1. Cs3ScNp2Se6 (cesium scandium neptunium selenide) (space group No. 12): r²SCAN+rVV10 shortest Sc–Se bond length 2.77 Å, shortest Np–Se bond length 2.94 Å, shortest Cs–Se bond length 3.54 Å
2. Ag2CdSiSe4 (space group I-42m): r²SCAN+rVV10 shifted to the HSE06 gap computed energy difference ΔE (absorption onset minus band gap) 0.10 eV, optical absorption edge at 10 μm⁻¹ (direct transitions only) 2.82 eV, absorption coefficient at 589 nm from direct transitions 4.3 per μm, ideal solar cell efficiency η (thickness L = 0.5 μm, direct absorption) 28.0 %